PBEsol on r²SCAN+rVV10 geometries predicts that a freestanding (201)-oriented antipolar Pbca HfO2 thin film with a thickness of 8 cation layers (indexed with a = 10.0 Å, b = 5.2 Å, c = 5.0 Å, no adsorbates) (remark: not checked against measurements) has a surface energy σ (mean of both faces) of 1.6 J m-2, a relative energy ΔE referenced to monoclinic P21/c bulk of 507.0 meV per cation, a parent bulk phase energy with the monoclinic (P21/c) bulk set to zero of 42.3 meV per cation and an absolute value of the vacuum-level discontinuity across the film of 0.00 eV.

r²SCAN on r²SCAN+rVV10 geometries predicts that an unsupported 6-cation-layer (001) slab cleaved from ferroelectric o-Hf0.5Zr0.5O2 (Pca21) (polar axis: c, ordering: alternate Hf/Zr planes, positive face: F⁻ added, negative face: O → F, count on each face: 1 per 26 Å² cell) (remark: not checked against measurements) has a surface energy σ (mean of both faces, relative to the crystal and free HF and H2O at 0 K) of 1.1 J m-2, a total energy referenced to the monoclinic (P21/c) bulk crystal and isolated HF and H2O at T = 0 K of 346.3 meV per cation, a parent bulk phase energy with the monoclinic (P21/c) bulk set to zero of 55.3 meV per cation and an E_vac(P+ face) − E_vac(P− face) of -0.94 eV.